DFT results

harmonic transition-state theory on optB88-vdW//rev-vdW-DF2 predicts that the reaction Ir(EtCp)(cod)* → Ir(EtCp)* + cod* on Ir(111) precovered with 1.2 (EtCp) per nm² (1.61 nm² cell, cod: 1,5-cyclooctadiene) (remark: the same calculation in rev-vdW-DF2 missed its lab check on clean surfaces' barriers; a lower path, on which other bonds change too, may exist; DFT didn't follow the whole path; may be too fast, as any rise to the separated fragments isn't counted) has a 200 °C forward rate constant, log10(k/s⁻¹) of -9.2, a 300 °C forward rate constant, log10(k/s⁻¹) of -5.3, a 400 °C forward rate constant, log10(k/s⁻¹) of -2.6 and a log10 of the reactive sticking coefficient at 300 °C, neglecting site blocking by the layer of -9.1.
harmonic transition-state theory on rev-vdW-DF2 predicts that the reaction Ru(CH2CHCHCH2)(PhEt)* → Ru(PhEt)* + CH2CHCHCH2* on Ru(0001) precovered with 7.5 O per nm² (1.59 nm² cell, PhEt: ethylbenzene) (remark: this method missed its lab check on clean surfaces' barriers; an adsorbate's ring lies on the surface, and has nearly left its metal; an adsorbed state may be short-lived; the barrier may be far too high, as the path may not begin at the reactant's lowest pose; DFT didn't follow the whole path; the saddle is mainly another motion than the bond's breaking; may be too fast, as any rise to the separated fragments isn't counted) has a 200 °C forward rate constant, log10(k/s⁻¹) of -9.8, a 300 °C forward rate constant, log10(k/s⁻¹) of -5.4 and a 400 °C forward rate constant, log10(k/s⁻¹) of -2.3.
harmonic transition-state theory on r²SCAN+rVV10//rev-vdW-DF2 predicts that the reaction HCl* → Cl* + H* on Si-terminated IrSi(011) (axes b < a < c) precovered with 8.9 Cl per nm² (1.57 nm² cell) (remark: the same calculation in rev-vdW-DF2 missed its lab check on clean surfaces' barriers) has a 200 °C forward rate constant, log10(k/s⁻¹) of 11.4, a 300 °C forward rate constant, log10(k/s⁻¹) of 11.3, a 400 °C forward rate constant, log10(k/s⁻¹) of 11.2 and a log10(k_rev/s⁻¹) at 300 °C, per site at unit coverages of 4.7.
harmonic transition-state theory on r²SCAN+rVV10//rev-vdW-DF2 predicts that the reaction Rh(cod)(Cp)* → Rh(cyclo[CH2CH2CHCHCH2CHCHCH])(Cp)* + H* on Rh(100) (cod: 1,5-cyclooctadiene) (remark: the same calculation in rev-vdW-DF2 missed its lab check on barriers) has a 200 °C forward rate constant, log10(k/s⁻¹) of 2.3, a 300 °C forward rate constant, log10(k/s⁻¹) of 4.2, a 400 °C forward rate constant, log10(k/s⁻¹) of 5.5 and a log10 of the reaction probability per incident gas molecule at 300 °C of 0.0.
harmonic transition-state theory on optB88-vdW//rev-vdW-DF2 gives the decomposition of surface-bound Mo(CH2CHCHCH2)3 to surface-bound Mo(CH2CHCHCH2)2(CH2CHCHCH) and hydrogen adatom on Mo(110) (remark: the same calculation in rev-vdW-DF2 missed its lab check on barriers) a 200 °C forward rate constant, log10(k/s⁻¹) of 11.8, a 300 °C forward rate constant, log10(k/s⁻¹) of 12.1, a 400 °C forward rate constant, log10(k/s⁻¹) of 12.2 and a log10(k_rev/s⁻¹) at 300 °C, per site at unit coverages of 1.9.
harmonic transition-state theory on RPBE//rev-vdW-DF2 gives the reaction ZrBr4* + AlI3* → AlBrI3* + ZrBr3* on Al-terminated D023-ZrAl3(110) (remark: further bonds break past the saddle) a log₁₀(k1/s⁻¹), forward step, per site with θ = 1 for each adsorbed reactant, T = 200 °C of -2.2, a log₁₀(k1/s⁻¹), forward step, per site with θ = 1 for each adsorbed reactant, T = 300 °C of 0.6, a log₁₀(k1/s⁻¹), forward step, per site with θ = 1 for each adsorbed reactant, T = 400 °C of 2.5 and a log10(k_rev/s⁻¹) at 300 °C, per site at unit coverages of 10.6.
harmonic transition-state theory on RPBE//rev-vdW-DF2 predicts that the reaction CCHCHCHC* → CCHCHCC* + H* on Al/Ru-terminated RuAl(110) has a 200 °C forward rate constant, log10(k/s⁻¹) of -1.1, a 300 °C forward rate constant, log10(k/s⁻¹) of 1.4, a 400 °C forward rate constant, log10(k/s⁻¹) of 3.2 and a log10(k_rev/s⁻¹) at 300 °C, per site at unit coverages of 5.2.
harmonic transition-state theory on r²SCAN+rVV10//rev-vdW-DF2 gives the elementary step TiF4* + SiCl3* → TiF3* + SiCl3F* on Si/Ti-terminated Ti5Si3(0001) (remark: the same calculation in rev-vdW-DF2 missed its lab check on barriers; run without spin, with rev-vdW-DF2's change with spin added; the program warned about an electronic state; the barrier may be too low, as DFT didn't follow the whole path; a much lower path may exist) a log₁₀(k1/s⁻¹), forward step, per site with θ = 1 for each adsorbed reactant, T = 200 °C of -4.0, a log₁₀(k1/s⁻¹), forward step, per site with θ = 1 for each adsorbed reactant, T = 300 °C of -1.0, a log₁₀(k1/s⁻¹), forward step, per site with θ = 1 for each adsorbed reactant, T = 400 °C of 1.2 and a log10(k_rev/s⁻¹) at 300 °C, per site at unit coverages of 3.0.
harmonic transition-state theory on rev-vdW-DF2 gives the reaction WCp2* + O* → W(Cp)* + cyclo[CH(O)CHCHCHCH]* on W(110) (remark: this method missed its lab check on barriers; an adsorbate's ring lies on the surface, and has nearly left its metal; the saddle is only one stage's, and another may be higher; DFT didn't follow the whole path) a log₁₀(k1/s⁻¹), forward step, per site with θ = 1 for each adsorbed reactant, T = 200 °C of -12.5, a log₁₀(k1/s⁻¹), forward step, per site with θ = 1 for each adsorbed reactant, T = 300 °C of -8.1 and a log₁₀(k1/s⁻¹), forward step, per site with θ = 1 for each adsorbed reactant, T = 400 °C of -5.0.
harmonic transition-state theory on optB88-vdW//rev-vdW-DF2 gives the reaction Al(EtCp)Cl* → Al(EtCp)* + Cl* on Al/Co-terminated CoAl(110) (remark: the same calculation in rev-vdW-DF2 missed its lab check on barriers; an adsorbate's ring lies on the surface, and has nearly left its metal; the barrier may be too low, as DFT didn't follow the whole path) a 200 °C forward rate constant, log10(k/s⁻¹) of 2.6, a 300 °C forward rate constant, log10(k/s⁻¹) of 4.3 and a 400 °C forward rate constant, log10(k/s⁻¹) of 5.5.
harmonic transition-state theory on rev-vdW-DF2 gives Ta(CH3O)4(NH)* → Ta(CH3OH)(CH3O)3N* on the N-terminated ε-TaN(10-11) surface (remark: this method missed its lab check on barriers) a 200 °C forward rate constant, log10(k/s⁻¹) of 1.8, a 300 °C forward rate constant, log10(k/s⁻¹) of 4.0, a 400 °C forward rate constant, log10(k/s⁻¹) of 5.5 and a log10 kr (s⁻¹) for the reverse reaction at 300 °C of 7.8.
harmonic transition-state theory on RPBE//rev-vdW-DF2 gives AlCl3* → AlCl2* + Cl* on Al/Rh-terminated RhAl(110) with 3.0 preadsorbed PF3 per nm² (A = 1.01 nm²) (remark: the layer rearranges into a higher form than its reference, and a lower one may exist; no saddle was found on the path; may be too fast, as any rise to the separated fragments isn't counted) a 200 °C forward rate constant, log10(k/s⁻¹) of 8.9, a 300 °C forward rate constant, log10(k/s⁻¹) of 9.8, a 400 °C forward rate constant, log10(k/s⁻¹) of 10.4 and a log10 of the reactive sticking coefficient at 300 °C, neglecting site blocking by the layer of -3.5.
harmonic transition-state theory on optB88-vdW//rev-vdW-DF2 predicts that the reaction NiCp(NO)* → Ni(Cp)* + NO* on Ni/Si-terminated NiSi(111) precovered with 5.2 Cl per nm² (A = 1.16 nm²) (remark: the same calculation in rev-vdW-DF2 missed its lab check on clean surfaces' barriers; the layer rearranges into a higher form than its reference, and a lower one may exist; the search may have missed a lower arrangement of the layer; may be too fast, as any rise to the separated fragments isn't counted) has a 200 °C forward rate constant, log10(k/s⁻¹) of 6.6, a 300 °C forward rate constant, log10(k/s⁻¹) of 7.7, a 400 °C forward rate constant, log10(k/s⁻¹) of 8.4 and a log10 of the reactive sticking coefficient at 300 °C, neglecting site blocking by the layer of 0.0.
harmonic transition-state theory on RPBE//rev-vdW-DF2 gives the reaction Al(Me-amd)(CH3)* → Al(Me-amd)* + CH3* on Al-terminated NiAl(100) (Me-amd: N,N'-dimethylacetamidinate) (remark: the barrier may be too low, as DFT didn't follow the whole path) a 200 °C forward rate constant, log10(k/s⁻¹) of -0.9, a 300 °C forward rate constant, log10(k/s⁻¹) of 1.4, a 400 °C forward rate constant, log10(k/s⁻¹) of 3.0 and a log10(k_rev/s⁻¹) at 300 °C, per site at unit coverages of 2.4.
harmonic transition-state theory on r²SCAN+rVV10//rev-vdW-DF2 gives SiHCl3* → SiCl3* + H* on Si-terminated CoSi2(111) with 4.0 Cp nm⁻² preadsorbed (A = 1.49 nm²) (remark: the same calculation in rev-vdW-DF2 missed its lab check on clean surfaces' barriers; the layer has a lower arrangement that the search missed; the barrier may be too low, as DFT didn't follow the whole path; may be too fast, as any rise to the separated fragments isn't counted) a 200 °C forward rate constant, log10(k/s⁻¹) of -4.4, a 300 °C forward rate constant, log10(k/s⁻¹) of -1.4, a 400 °C forward rate constant, log10(k/s⁻¹) of 0.7 and a log10 of the reactive sticking coefficient at 300 °C, neglecting site blocking by the layer of -13.7.
harmonic transition-state theory on optB88-vdW//rev-vdW-DF2 gives the reaction Cu(Cp)* → Cu* + (Cp)* on Al/Cu-terminated θ-CuAl2(101) (remark: the same calculation in rev-vdW-DF2 missed its lab check on barriers; the saddle has no imaginary mode on a rigid slab; the surface itself rearranges) a 200 °C forward rate constant, log10(k/s⁻¹) of 10.8, a 300 °C forward rate constant, log10(k/s⁻¹) of 11.2, a 400 °C forward rate constant, log10(k/s⁻¹) of 11.5 and a log10(k_rev/s⁻¹) at 300 °C, per site at unit coverages of 11.6.
harmonic transition-state theory on rev-vdW-DF2 predicts that *Si2H6 + *F → *SiH3SiH2 + *HF on C54-TiSi2(111), Si-terminated, with 15.4 F/nm² preadsorbed (A = 1.36 nm²) (remark: this method missed its lab check on clean surfaces' barriers; the surface itself rearranges; the layer rearranges into a lower form than its reference; it may split as it lands; an adsorbed state may be short-lived; the layer has a lower arrangement that the search missed; may include a further rebuilding of the surface) has a log₁₀(k1/s⁻¹), forward step, per site with θ = 1 for each adsorbed reactant, T = 200 °C of -11.3, a log₁₀(k1/s⁻¹), forward step, per site with θ = 1 for each adsorbed reactant, T = 300 °C of -7.3 and a log₁₀(k1/s⁻¹), forward step, per site with θ = 1 for each adsorbed reactant, T = 400 °C of -4.6.
harmonic transition-state theory on optB88-vdW//rev-vdW-DF2 gives scission of chemisorbed Ni(CH2CHCH) into adsorbed Ni and adsorbed CH2CHCH on Al-terminated Ni2Al3(10-11) (remark: the same calculation in rev-vdW-DF2 missed its lab check on barriers) a 200 °C forward rate constant, log10(k/s⁻¹) of 7.5, a 300 °C forward rate constant, log10(k/s⁻¹) of 8.4, a 400 °C forward rate constant, log10(k/s⁻¹) of 9.1 and a log10(k_rev/s⁻¹) at 300 °C, per site at unit coverages of 9.7.
harmonic transition-state theory on optB88-vdW//rev-vdW-DF2 predicts that the reaction Ni(CH2CHCH2)(Cp)* → Ni(cyclo[CCHCHCHCH])(CH2CHCH2)* + H* on Si-terminated NiSi2(111) precovered with 5.2 CH2CHCH2 per nm² (1.15 nm² cell) (remark: the same calculation in rev-vdW-DF2 missed its lab check on clean surfaces' barriers; the surface itself rearranges; the layer rearranges into a lower form than its reference; the layer has a lower arrangement that the search missed; the saddle has no imaginary mode on a rigid slab; counts from the reactant's rearranged layer; the search may have missed a lower arrangement of the layer; a lower path may have been missed; may be too fast, as any rise to the separated fragments isn't counted) has a 200 °C forward rate constant, log10(k/s⁻¹) of -14.7, a 300 °C forward rate constant, log10(k/s⁻¹) of -10.1 and a 400 °C forward rate constant, log10(k/s⁻¹) of -6.8.
harmonic transition-state theory on r²SCAN+rVV10//rev-vdW-DF2 gives the reaction SiH* → H* + Si* on Si-terminated Mo3Si(110) precovered with 5.9 O per nm² (A = 1.35 nm²) (remark: the same calculation in rev-vdW-DF2 missed its lab check on clean surfaces' barriers; the layer rearranges into a higher form than its reference, and a lower one may exist) a 200 °C forward rate constant, log10(k/s⁻¹) of 5.3, a 300 °C forward rate constant, log10(k/s⁻¹) of 6.6, a 400 °C forward rate constant, log10(k/s⁻¹) of 7.5 and a log10(k_rev/s⁻¹) at 300 °C, per site at unit coverages of 7.8.
harmonic transition-state theory on rev-vdW-DF2 predicts that the reaction Hf(CH3)(Cp)* → Hf(CH3)* + (Cp)* on Si-terminated HfSi(210) (axes b < c < a) (remark: this method missed its lab check on barriers; the saddle has no imaginary mode on a rigid slab; the barrier may be too low, as DFT didn't follow the whole path; a much lower path may exist; DFT didn't follow the whole path) has a 200 °C forward rate constant, log10(k/s⁻¹) of -11.5, a 300 °C forward rate constant, log10(k/s⁻¹) of -7.3, a 400 °C forward rate constant, log10(k/s⁻¹) of -4.4 and a log10(k_rev/s⁻¹) at 300 °C, per site at unit coverages of 5.2.
harmonic transition-state theory on RPBE//rev-vdW-DF2 gives the reaction Hf(N(CH3)2)3(NH)* + H* → Hf(N(CH3)2)2(NH)* + HN(CH3)2* on Hf/N-terminated HfN(100) (remark: a much lower path may exist) a log₁₀(k1/s⁻¹), forward step, per site with θ = 1 for each adsorbed reactant, T = 200 °C of -11.3, a log₁₀(k1/s⁻¹), forward step, per site with θ = 1 for each adsorbed reactant, T = 300 °C of -7.0, a log₁₀(k1/s⁻¹), forward step, per site with θ = 1 for each adsorbed reactant, T = 400 °C of -4.0 and a log10(k_rev/s⁻¹) at 300 °C, per site at unit coverages of 5.9.
harmonic transition-state theory on RPBE//rev-vdW-DF2 predicts that the reaction ZrF4* + Si* → ZrF3* + SiF* on Si-terminated ZrSi2(021) (axes c < a < b) (remark: the saddle is only one stage's, and another may be higher; DFT didn't follow the whole path) has a log₁₀(k1/s⁻¹), forward step, per site with θ = 1 for each adsorbed reactant, T = 200 °C of 10.5, a log₁₀(k1/s⁻¹), forward step, per site with θ = 1 for each adsorbed reactant, T = 300 °C of 11.1, a log₁₀(k1/s⁻¹), forward step, per site with θ = 1 for each adsorbed reactant, T = 400 °C of 11.6 and a log10(k_rev/s⁻¹) at 300 °C, per site at unit coverages of 6.4.
harmonic transition-state theory on rev-vdW-DF2 predicts that the reaction Mo((CH3)3CNH)((CH3)3CN)N* + H* → Mo((CH3)3CN)N* + (CH3)3CNH2* on Mo/N-terminated β-Mo2N(001) (remark: this method missed its lab check on barriers; the barrier may be far too high, as the path may not begin at the reactant's lowest pose; only an estimate, as no saddle converged) has a log₁₀(k1/s⁻¹), forward step, per site with θ = 1 for each adsorbed reactant, T = 200 °C of -6.1, a log₁₀(k1/s⁻¹), forward step, per site with θ = 1 for each adsorbed reactant, T = 300 °C of -2.4 and a log₁₀(k1/s⁻¹), forward step, per site with θ = 1 for each adsorbed reactant, T = 400 °C of 0.1.
harmonic transition-state theory on RPBE//rev-vdW-DF2 predicts that the decomposition of adsorbed MoO2Br2 to adsorbed MoOBr2 and adsorbed O on silicon-terminated tetragonal MoSi2(112) with 16.9 extra silicon atoms preadsorbed per square nanometer (A = 1.24 nm²) (remark: the surface itself rearranges; the layer rearranges into a lower form than its reference; the layer has a lower arrangement that the search missed; the barrier may be too high, as the path starts above the reactants' lowest state; counts from the reactant's rearranged layer; the top may be too high, as its layer is in a higher form than the reactant's; may be too fast, as any rise to the separated fragments isn't counted) has a 200 °C forward rate constant, log10(k/s⁻¹) of 5.4, a 300 °C forward rate constant, log10(k/s⁻¹) of 6.6 and a 400 °C forward rate constant, log10(k/s⁻¹) of 7.5.
harmonic transition-state theory on rev-vdW-DF2 gives SiI3CH3_ads → SiI2CH3_ads + I_ads on silicon-terminated Mo5Si3(110) (remark: this method missed its lab check on barriers; DFT didn't follow the whole path) a 200 °C forward rate constant, log10(k/s⁻¹) of 11.2, a 300 °C forward rate constant, log10(k/s⁻¹) of 11.4, a 400 °C forward rate constant, log10(k/s⁻¹) of 11.6, a log10(k_rev/s⁻¹) at 300 °C, per site at unit coverages of -3.8 and a log10 of the reaction probability per incident gas molecule at 300 °C of 0.0.
harmonic transition-state theory on rev-vdW-DF2 gives the reaction H2* → 2 H* on Ni-terminated δ-Ni2Si(100) (axes b < a < c) precovered with 5.7 Cl per nm² (A = 1.05 nm²) (remark: this method missed its lab check on clean surfaces' barriers; the barrier may be too high, as the path starts above the reactants' lowest state) a 200 °C forward rate constant, log10(k/s⁻¹) of 9.0, a 300 °C forward rate constant, log10(k/s⁻¹) of 9.7, a 400 °C forward rate constant, log10(k/s⁻¹) of 10.2, a log10(k_rev/s⁻¹) at 300 °C, per site at unit coverages of 9.5 and a log10 of the reactive sticking coefficient at 300 °C, neglecting site blocking by the layer of -0.8.
harmonic transition-state theory on r²SCAN+rVV10//rev-vdW-DF2 predicts that the reaction ScCl3* + Si* → ScCl2* + SiCl* on Sc/Si-terminated ScSi(010) (axes c < a < b) (remark: the same calculation in rev-vdW-DF2 missed its lab check on barriers; close to its periodic image, so may depend on the cell's size) has a log₁₀(k1/s⁻¹), forward step, per site with θ = 1 for each adsorbed reactant, T = 200 °C of -17.2, a log₁₀(k1/s⁻¹), forward step, per site with θ = 1 for each adsorbed reactant, T = 300 °C of -12.0 and a log₁₀(k1/s⁻¹), forward step, per site with θ = 1 for each adsorbed reactant, T = 400 °C of -8.2.